Calculated properties

According to r2SCAN+rVV10, the reaction Hf(tfac)3* + F* → Hf vacancy + HfF(tfac)3(g) (tfac = trifluoroacetylacetonate) at a top Hf atom (originally bonded to 6 F; already out on the surface, 6.3 Å from its lattice site) on fluorine-terminated m-HfO₂(1̄11) with a F surface density of 18.3 nm⁻² (in a rebuilt form of the surface, 1.31 nm² cell) (remark: not checked against measurements; a state may be metastable; crowded by its periodic images; the surface has many rebuilt forms, and lower ones may exist; the surface is metastable, as it has a lower form) has a desorption energy (E_des) of the etch product of 3.32 eV.